First-principles data

At the r²SCAN level, MgCu$_{2}$In$_{2}$ in P$\bar{3}$m1, trigonal shows an optical reflectivity R at 450 nm of 71 %, an optical reflectivity R at 550 nm of 65 %, an optical reflectivity R at 633 nm of 57 % and an optical reflectivity R at 650 nm of 56 %.

According to r²SCAN, Pd$_{4}$Au$_{5}$Zn in P4/mmm, tetragonal has an optical reflectivity R at 450 nm of 55 %, an optical reflectivity R at 550 nm of 59 %, an optical reflectivity R at 633 nm of 65 % and an optical reflectivity R at 650 nm of 66 %.

At the r²SCAN level, Ca2Rh2In in C2/c shows an optical reflectivity R at 450 nm of 53 %, an optical reflectivity R at 550 nm of 53 %, an optical reflectivity R at 633 nm of 53 % and an optical reflectivity R at 650 nm of 53 %.

According to r2SCAN+rVV10, Y$_{6}$Bi$_{3}$SbSe$_{2}$ in C2/m, monoclinic has an optical reflectivity R at 450 nm of 39 %, an optical reflectivity R at 550 nm of 35 %, an optical reflectivity R at 633 nm of 35 % and an optical reflectivity R at 650 nm of 34 %.

At the r²SCAN level, LaPtGe$_{2}$ in Immm, orthorhombic shows an optical reflectivity R at 450 nm of 47 %, an optical reflectivity R at 550 nm of 47 %, an optical reflectivity R at 633 nm of 47 % and an optical reflectivity R at 650 nm of 48 %.

According to r²SCAN, LaMgAu4Sn2 in R-3m, #166 has an optical reflectivity R at 450 nm of 56 %, an optical reflectivity R at 550 nm of 60 %, an optical reflectivity R at 633 nm of 63 % and an optical reflectivity R at 650 nm of 63 %.

According to r²SCAN, Ba3Ag4In4 in C2/m has an optical reflectivity R at 450 nm of 38 %, an optical reflectivity R at 550 nm of 57 %, an optical reflectivity R at 633 nm of 62 % and an optical reflectivity R at 650 nm of 63 %.

According to r2SCAN+rVV10, KNp$_{2}$Se$_{6}$ in Immm, orthorhombic has an optical reflectivity R at 450 nm of 25 %, an optical reflectivity R at 550 nm of 23 %, an optical reflectivity R at 633 nm of 21 % and an optical reflectivity R at 650 nm of 21 %.

At the r²SCAN level, RhGa$_{4}$Al in I4/mcm, tetragonal shows an optical reflectivity R at 450 nm of 60 %, an optical reflectivity R at 550 nm of 59 %, an optical reflectivity R at 633 nm of 54 % and an optical reflectivity R at 650 nm of 53 %.

At the r²SCAN level, YZr$_{2}$Co$_{3}$ in P4/mmm, tetragonal shows an optical reflectivity R at 450 nm of 51 %, an optical reflectivity R at 550 nm of 48 %, an optical reflectivity R at 633 nm of 46 % and an optical reflectivity R at 650 nm of 45 %.

According to r²SCAN, Zr$_{2}$Co$_{3}$Cu in P6$_{3}$/mmc, hexagonal has an optical reflectivity R at 450 nm of 59 %, an optical reflectivity R at 550 nm of 62 %, an optical reflectivity R at 633 nm of 64 % and an optical reflectivity R at 650 nm of 65 %.

According to r²SCAN, La$_{3}$Al$_{4}$Si$_{6}$ in P$\bar{3}$m1, trigonal has an optical reflectivity R at 450 nm of 47 %, an optical reflectivity R at 550 nm of 46 %, an optical reflectivity R at 633 nm of 43 % and an optical reflectivity R at 650 nm of 42 %.

According to r²SCAN, Ta$_{3}$W in Pm$\bar{3}$n, cubic has an optical reflectivity R at 450 nm of 57 %, an optical reflectivity R at 550 nm of 59 %, an optical reflectivity R at 633 nm of 57 % and an optical reflectivity R at 650 nm of 58 %.

According to r2SCAN+U+rVV10, Rb$_{2}$MnI$_{6}$ in Fm$\bar{3}$m, cubic has an optical reflectivity R at 450 nm of 11 %, an optical reflectivity R at 550 nm of 8 %, an optical reflectivity R at 633 nm of 6 % and an optical reflectivity R at 650 nm of 5 %.

According to r²SCAN, NbMnRuRh in F-43m has an optical reflectivity R at 450 nm of 59 %, an optical reflectivity R at 550 nm of 59 %, an optical reflectivity R at 633 nm of 55 % and an optical reflectivity R at 650 nm of 55 %.

At the r²SCAN level, Ca$_{2}$Ni$_{2}$Si in Immm, orthorhombic shows an optical reflectivity R at 450 nm of 50 %, an optical reflectivity R at 550 nm of 54 %, an optical reflectivity R at 633 nm of 57 % and an optical reflectivity R at 650 nm of 57 %.

At the r²SCAN level, AuZnIn2 in Amm2 shows an optical reflectivity R at 450 nm of 81 %, an optical reflectivity R at 550 nm of 84 %, an optical reflectivity R at 633 nm of 84 % and an optical reflectivity R at 650 nm of 83 %.

At the r²SCAN level, Fe5Co2 in I4/mmm shows an optical reflectivity R at 450 nm of 51 %, an optical reflectivity R at 550 nm of 52 %, an optical reflectivity R at 633 nm of 57 % and an optical reflectivity R at 650 nm of 58 %.

According to r²SCAN, Cu$_{3}$Au$_{4}$Al$_{2}$ in C2/m, monoclinic has an optical reflectivity R at 450 nm of 57 %, an optical reflectivity R at 550 nm of 65 %, an optical reflectivity R at 633 nm of 74 % and an optical reflectivity R at 650 nm of 76 %.

At the r²SCAN level, CaCu$_{10}$Ag in Pmmm, orthorhombic shows an optical reflectivity R at 450 nm of 57 %, an optical reflectivity R at 550 nm of 64 %, an optical reflectivity R at 633 nm of 67 % and an optical reflectivity R at 650 nm of 67 %.

At the r²SCAN level, LaNi$_{2}$Cu$_{2}$ in I4/mmm, tetragonal shows an optical reflectivity R at 450 nm of 61 %, an optical reflectivity R at 550 nm of 55 %, an optical reflectivity R at 633 nm of 55 % and an optical reflectivity R at 650 nm of 55 %.

According to r²SCAN, ScAu$_{4}$ in I4/m, tetragonal has an optical reflectivity R at 450 nm of 53 %, an optical reflectivity R at 550 nm of 56 %, an optical reflectivity R at 633 nm of 60 % and an optical reflectivity R at 650 nm of 60 %.

According to r²SCAN, MnNi$_{4}$Pt$_{4}$ in I4/mmm, tetragonal has an optical reflectivity R at 450 nm of 60 %, an optical reflectivity R at 550 nm of 61 %, an optical reflectivity R at 633 nm of 65 % and an optical reflectivity R at 650 nm of 66 %.

According to r²SCAN, YTiAl$_{4}$ in F$\bar{4}$3m, cubic has an optical reflectivity R at 450 nm of 57 %, an optical reflectivity R at 550 nm of 59 %, an optical reflectivity R at 633 nm of 58 % and an optical reflectivity R at 650 nm of 59 %.